Computed values

at 532 nm, r2SCAN carried to HSE06's gap by Miller's rule gives PON [P32] (wavelength: 532) a highest phase-matchable effective SHG coefficient at 532 nm of 0.00 pm/V, a NLO FOM d²/n³ (phase-matched, 532 nm) of 0.00 pm²/V², a Kurtz–Perry effective NLO coefficient d_KP at a fundamental wavelength of 532 nm of 1.56 pm/V and a co-polarized second-harmonic d coefficient at 532 nm along the optimal direction of 2.09 pm/V.

at 532 nm, r2SCAN carried to HSE06's gap by Miller's rule gives BePO2N [#9] (wavelength: 532) a highest phase-matchable effective SHG coefficient at 532 nm of 0.34 pm/V, a NLO FOM d²/n³ (phase-matched, 532 nm) of 0.02 pm²/V², a Kurtz–Perry effective NLO coefficient d_KP at a fundamental wavelength of 532 nm of 0.67 pm/V and a co-polarized second-harmonic d coefficient at 532 nm along the optimal direction of 1.13 pm/V.